crystal	theory	remark	low-frequency dielectric constant
amorphous In2O3-SiO2-SnO2-Al2O3 (34.2 mol% SnO2, 25.7 mol% In2O3 and 5.9 mol% Al2O3, balance SiO2)	r²SCAN	a learned potential made the glass	11.2
amorphous HfO2-TiO2-Al2O3-ZrO2 (33.5 mol% TiO2, 13 mol% ZrO2 and 8.1 mol% Al2O3, balance HfO2)	r²SCAN	a learned potential made the glass	20.1
amorphous HfO2-TiO2-SiO2-Ta2O5 (22 mol% TiO2, 10.5 mol% SiO2 and 4.7 mol% Ta2O5, balance HfO2)	r²SCAN	a learned potential made the glass	19.3
amorphous Ge14Sb23Se63	r²SCAN	a learned potential made the glass	16.2
amorphous Hf oxynitride with 31% N	r²SCAN	a learned potential made the glass	22.4
amorphous Ta2O5-TiO2-GeO2 (26.4 mol% TiO2 and 18.6 mol% GeO2, balance Ta2O5)	r²SCAN	a learned potential made the glass	16.5
amorphous Ge40S14Se46	r²SCAN	a learned potential made the glass	11.6
amorphous Ga30Ge8S7Se55	r²SCAN	a learned potential made the glass	11.7
amorphous HfO2-TiO2-ZrO2-Y2O3 (29.2 mol% TiO2, 29.2 mol% ZrO2 and 8.1 mol% Y2O3, balance HfO2)	r²SCAN	a learned potential made the glass	25.9
amorphous Al0.63Y0.28Si0.09OxNy (N/(N+O) = 0.29)	r²SCAN	a learned potential made the glass	11.4
amorphous Al51Y31Hf18 oxynitride with 24% N	r²SCAN	a learned potential made the glass	14.7
amorphous In2O3-SnO2-SiO2-WO3 (33.6 mol% SnO2, 11.7 mol% SiO2 and 8.8 mol% WO3, balance In2O3)	r²SCAN	a learned potential made the glass	13.7